## F-modified hydroxylated m-HfO2(-111) (2.3 terminal + 2.3 bridging OH/nm², 3.1 OH/nm² replaced by F), recoil ejection of HfF2 from the surface, kick along the outward normal to the group HfF2 as a whole with ligands that it shared with its neighbours, which has 5 Hf-O and 1 F-Hf bonds to the surface and whose Hf lies 1.85 Å below the highest atom, 1.31 nm² cell at 0 K, one trajectory after a recoil of 17.37 eV
r2SCAN molecular dynamics results
remark: may be off, as the trajectory didn't conserve energy well
increase in potential energy at t = 13.3 fs: 1.59 eV
increase in potential energy at t = 28.3 fs: 3.68 eV
increase in potential energy at t = 43.3 fs: 5.48 eV
increase in potential energy at t = 61.3 fs: 8.11 eV
increase in potential energy at t = 85.3 fs: 9.97 eV
increase in potential energy at t = 116.8 fs: 11.22 eV